Ba4Sr4Si3Ge (space group P-43m) was studied in TPSSh, where its calculated band gap equals 0.5 eV.
Within MACE-MPA-0 (machine-learned potential), a (11-20) slab of BaAuO2 (space group P6_3/mmc) (d_slab = 6.3 Å) is found to have a surface energy σ of 0.4 J m⁻².
Sn substituting for Ga in BaSrPd2Ga2 (space group P-3m1) (1 in 8) was studied in HISS, where its average DOS within approximately ±0.4 eV of the Fermi level equals 0.584 states/eV per atom.
Within r²SCAN, a neutral Co-on-Fe antisite in Zr4FeCo (space group I422) (24-atom cell, from the pure elements) is found to have an E_f of -0.6 eV.
The (001) surface of MnP-type NiSi (space group Pnma) (5.5 Å film) was studied in vdW-DF2, where its average DOS within approximately ±0.2 eV of the Fermi level equals 0.534 states/eV per atom.
Within HSE, a (010) slab of Cs2SrSn2Se4 (space group C2/m) (d_slab = 6.3 Å) (remark: doubtful: the cells may differ in a second way, such as a distortion that only some of them made, so their differences needn't come from the stated change) is found to have a conduction band minimum below the vacuum level of 2.4 eV.
Sc6GeS5 (space group C2/m) was studied in HSE (remark: doubtful: it includes the strain energy of another functional's geometry), where its formation energy from the elements equals -1.9 eV per atom.
A neutral Ga-on-P antisite defect (GaP) in Ca4GaP (space group P4/mmm) (24-atom host supercell, chemical potentials taken from the elemental phases) was studied in SevenNet-0 (machine-learned potential), where its E_f equals 2.1 eV.
Within r2SCAN+D4, MgCdS2 (space group P-4m2) is found to have a V/N of 24 Å³ per atom.
Within GGA-PBEsol, Ti2Co2In (space group P4/mbm) is found to have a formation energy from the elements of -0.4 eV per atom.
A (001) slab of VW2Si6 (space group C222) (d_slab = 6.4 Å) was studied in r²SCAN, where its average DOS within approximately ±0.2 eV of the Fermi level equals 0.532 states/eV per atom.
As substituting for S (AsS) (site 2 of 8) in Hf4ZrS8Te2 (space group P3m1) (1-in-24 replacement) was studied in MACE-MPA-0 (machine-learned potential) (remark: doubtful: it includes the strain energy of another functional's geometry), where its substitution energy E_sub equals 2.4 eV.
A (11-20) slab of VPdS2 (space group P-6m2) (d_slab = 7.7 Å) was studied in r²SCAN, where its work function equals 4.7 eV.
Within GGA-PBEsol, Cl substituting for P (ClP) in TaCo2P2 (space group P-3m1) (1-in-12 replacement) is found to have a substitution energy E_sub of 3.2 eV.
Within HSE, Ta substituting for Hf (TaHf) in Ba2HfSe4 (space group P2_1/m) (1-in-4 replacement) is found to have a calculated widest DOS gap near the Fermi level EF of 2.040 eV, a calculated energy gap between occupied and unoccupied states of 0.829 eV, a net spin magnetic moment per cell of 1 Bohr magnetons and a largest atomic spin magnetic moment of 0.537 Bohr magnetons.
Within HSE, a (100) slab of LuHOSe (space group P2_1/m) (d_slab = 10.1 Å) is found to have a conduction band minimum below the vacuum level of 2.4 eV.